rhombohedral Ni3Se2 by PBEsol => computed band gap 0.00 eV